First-principles data

Crystal	Symmetry	Case	Theory	Remark	Result
Sn2WS5Se	Cm, #8	-	r²SCAN+rVV10	-	DOS near EF (about ±0.2 eV) 0.215 states/eV per atom
B11 CuTi	-	+1.5% shear strain between [001] and [100]	PBEsol	-	DOS near EF (about ±0.2 eV) 0.602 states/eV per atom; ⟨vF⟩ 3.901 10⁵ m/s; energy relative to the unstrained structure 0.947 meV per atom; stress in shear 1.450 GPa
IrMnO4	P2/m, #10	-	r2SCAN	doubtful	DOS near EF (about ±0.2 eV) 0.329 states/eV per atom; spin polarization near EF 77.27 %; maximum spin magnetic moment on a single atom 2.834 μ_B
Zn2RuTi3	P4/mmm, #123	+3% uniaxial strain along [001], other dimensions held	WC	-	DOS near EF (about ±0.2 eV) 0.507 states/eV per atom